Calculated properties

Calculations on the bound O–vacancy pair, with the vacancy on the N site, in hexagonal TaN (tantalum nitride) (space group P-62m, no. 189) (O at a site neighboring 5 Ta) with PBEsol on rescaled r²SCAN geometries (remark: not checked against measurements) yield a vacancy trapping energy of interstitial oxygen neglecting zero-point energy (positive when trapping is favorable) of 1.92 eV and an energy released when the vacancy captures an interstitial O atom (positive if exothermic, with r²SCAN zero-point correction) of 1.95 eV.
Calculations on the O–vacancy complex in hexagonal Ru (space group P6<sub>3</sub>/mmc, no. 194) (O at a site neighboring 3 Ru) with r²SCAN+rVV10 on rescaled r²SCAN geometries (remark: not checked against measurements) yield a vacancy trapping energy of interstitial oxygen neglecting zero-point energy (positive when trapping is favorable) of 2.66 eV and an energy released when the vacancy captures an interstitial O atom (positive if exothermic, with r²SCAN zero-point correction) of 2.70 eV.
With r²SCAN+rVV10 on rescaled r²SCAN geometries, we obtain for the bound O–vacancy pair, with the vacancy on the Al site, in trigonal Ni<sub>2</sub>Al<sub>3</sub> intermetallic (space group P-3m1, no. 164) (energetically preferred Al site, 3 Al in the coordination shell of O, a single Ni transferred to the Al sublattice from its normal position) (remark: not checked against measurements; includes the vacancy's move to another kind of site) a vacancy trapping energy of interstitial oxygen neglecting zero-point energy (positive when trapping is favorable) of 0.77 eV and an energy released when the vacancy captures an interstitial O atom (positive if exothermic, with r²SCAN zero-point correction) of 0.77 eV.
Calculations on the bound O–vacancy pair, with the vacancy on the Ru site, in cubic RuSi (ruthenium silicide) (space group Pm-3m, no. 221) (O with 2 Si and 1 Ru neighbors) with PBEsol on rescaled r²SCAN geometries (remark: not checked against measurements) yield a vacancy trapping energy of interstitial oxygen neglecting zero-point energy (positive when trapping is favorable) of 2.55 eV and an energy released when the vacancy captures an interstitial O atom (positive if exothermic, with r²SCAN zero-point correction) of 2.57 eV.
With r²SCAN+rVV10 on rescaled r²SCAN geometries, we obtain for O trapped at a vacancy of Ti in TiB2 (space group P6/mmm) (O next to 2 B) (remark: not checked against measurements) a vacancy trapping energy of interstitial oxygen neglecting zero-point energy (positive when trapping is favorable) of 2.00 eV and an energy released when the vacancy captures an interstitial O atom (positive if exothermic, with r²SCAN zero-point correction) of 2.03 eV.
Calculations on the bound O–vacancy pair, with the vacancy on the Si site, in orthorhombic TiSi<sub>2</sub> (titanium silicide) (space group Cmcm, no. 63) (lowest-energy Si site, O coordinated by 1 Si and 2 Ti) with r²SCAN (remark: not checked against measurements) yield a vacancy trapping energy of interstitial oxygen neglecting zero-point energy (positive when trapping is favorable) of 1.19 eV and a vacancy trapping energy of interstitial oxygen with zero-point correction (positive when trapping is favorable) of 1.21 eV.
Calculations on the bound O–vacancy pair, with the vacancy on the Co site, in cubic CoSi (cobalt silicide) (space group P2<sub>1</sub>3, no. 198) (O with 2 Si and 1 Co neighbors) with PBEsol on rescaled r²SCAN geometries (remark: not checked against measurements) yield a vacancy trapping energy of interstitial oxygen neglecting zero-point energy (positive when trapping is favorable) of 1.75 eV and an energy released when the vacancy captures an interstitial O atom (positive if exothermic, with r²SCAN zero-point correction) of 1.77 eV.
With PBEsol on rescaled r²SCAN geometries, we obtain for the bound O–vacancy pair, with the vacancy on the Al site, in hexagonal Ti<sub>2</sub>AlC (titanium aluminum carbide) (space group P6<sub>3</sub>/mmc, no. 194) (O at a site neighboring 3 Ti) (remark: not checked against measurements) a vacancy trapping energy of interstitial oxygen neglecting zero-point energy (positive when trapping is favorable) of 0.50 eV and an energy released when the vacancy captures an interstitial O atom (positive if exothermic, with r²SCAN zero-point correction) of 0.50 eV.